DFT results

[HISS] oxygen vacancy (V_O) in amorphous gallium tin zinc oxide with Ga:Sn:Zn = 1:2:4, mean over sites (remark: a learned potential made the glass; not checked against measurements; some of its traps are shallow in r2SCAN, and may ionise in a larger cell): transition level below conduction band (+2/0) = 0.28 eV, transition level below conduction band (+2/0, after any downhill hop at each charge) = 0.30 eV, transition level below conduction band (+2/0, with both charges kept at one site) = 0.51 eV
[LDA on r2SCAN+rVV10 geometries] 8-cation-layer free-standing (100) slab of NaCl-type ZnO (Fm-3m), 2×2 cell, with 2 H2O taken up on each face per 36 Å² cell (remark: the same calculation in r2SCAN+rVV10 missed its lab check): surface energy (mean of both faces, relative to the crystal and free H2O at 0 K) = 0.05 J/m2, energy change from the bare film (per H2O taken up, negative if favorable) = -1.044 eV
[r2SCAN molecular dynamics] initially bare Mo(100), then modified (added S: 1.3 per nm²), recoil ejection of S from the surface, kick along the outward normal to the S atom, which has 5 S-Mo bonds to the surface and is outermost, 0.79 nm² cell at 0 K (remark: not checked against measurements; r2SCAN probably overstates the slab's magnetism): outward kinetic energy left to the S once it has escaped (estimated after a recoil of 7.391 eV) = 0.22 eV, outward kinetic energy left to the S once it has escaped (estimated after a recoil of 10.02 eV) = 2.93 eV
[optB86b-vdW] monolayer of SnSe2 atop a polar In2Te3 monolayer isostructural with α-In2Se3, 2×2 on √3×√3 cells, rotated by 30°, the polar layer strained to fit, the polar layer's dipole away from SnSe2, which lies on its sixfold side (remark: not checked against measurements; sensitive to the choice of valence shells): interlayer binding energy = 16.53 meV/Å², interlayer spacing between the facing atomic planes = 3.330 Å
[RPBE//r2SCAN+rVV10] clean GaAs(110) surface after uptake of 22.2 F atoms/nm², 1.35 nm² cell (remark: a rebuilt layer, which a real surface needn't reach; r2SCAN+rVV10 missed its lab check on level shifts): shift of the vacuum level from the unmodified surface (against the potential deep in the slab) = 2.35 eV
[RPBE//rev-vdW-DF2] CH3CH2I adsorbed on Rh(111) precovered with 1.3 hfac per nm², 1.57 nm² cell, hfac: hexafluoroacetylacetonate (remark: the same calculation in rev-vdW-DF2 missed its lab check on clean surfaces): adsorption energy (negative if bound) = -0.39 eV
[r2SCAN+rVV10] polar Pca2₁ HfO2 containing In on 6.25% of cation sites together with compensating O-site vacancies on 1.56% of O sites, (111) film at +2% biaxial strain, one quasi-random Hf30In2O63 cell, uniform polarization reversal with the polar and spacer layers swapping roles (remark: not checked against measurements): energy of the reversed state relative to the start, with the dopants left in place = 3.3 meV per formula unit, spontaneous polarization (half the charge switched along c) = 45.3 μC/cm², spontaneous polarization (normal to the film) = 25.8 μC/cm²
[r2SCAN-D4//ωB97X-D3(BJ)] homogeneous gas-phase protolytic reaction between TaH2Cl3 and H2 producing TaH3Cl2 and HCl (remark: the same calculation in ωB97M-V missed its lab check on transition metals' reaction enthalpies): reaction enthalpy at 298 K = 153.2 kJ/mol
[PBE0-D3(BJ)/SMD//B3LYP-D4 with no outer waters] the aqueous equilibrium [Ru(C2H8N2)2(H2O)2]³⁺ + C2H8N2 ⇌ [Ru(C2H8N2)3]³⁺ + 2 H2O, ligand, in any protonation state: ethylenediamine (remark: the same calculation in ωB97M-V/SMD missed its lab check; the method's mean absolute error on like measurements is 10.0 log units): log10 of the binding constant at 25 °C = 21.8
[ωB97M-V//r2SCAN+rVV10] bare InAs(111)B-(2×2), reaction In(CH3)3(g) → In(CH3)2* + CH3* (dissociative adsorption) at two atoms of one trimer (bare As and bare As), 1.92 nm² cell (remark: not checked against measurements): adsorption energy before reaction (negative if bound) = -0.72 eV, reaction energy (from the separated reactants to the product, at the best site found) = -1.38 eV
[r2SCAN+rVV10] Si0.5Ge0.5(100) with every Si–Ge dimer saturated by OH (on Si) and H (on Ge), adjacent dimers in a row oppositely oriented, surface Si atom (bonded to O, Si and 2 Ge, and to N of the adsorbate; 1.1 Å below the adsorbate-free surface's top heavy atom) beside intact adsorbed Hf(NMe2)4, coverage 0.82 per nm² (remark: one random arrangement of the alloy; at best metastable, as a reacted form is lower): bond length Si-O = 1.86 Å, bond length Si-Si = 2.40 Å, shortest bond length Si-Ge = 2.50 Å, longest bond length Si-Ge = 2.60 Å, bond length Si-N (to the adsorbate) = 1.90 Å
[r2SCAN+rVV10] α-cristobalite SiO2(101) surface with 4.9 single silanol groups per nm², band of the C-H stretch of CH bonded to two C and Hf (8 modes per cell) at the reacting site after the step O-H* + Hf(MeCp)2Me(OMe) → O-Hf(MeCp)2Me* + MeOH, 1.6 nm² cell (remark: the product may have lower forms): mean length of the stretching bonds = 1.081 Å, Cartesian force constant between the bond's two atoms (along the bond) = 33.6 eV/Å²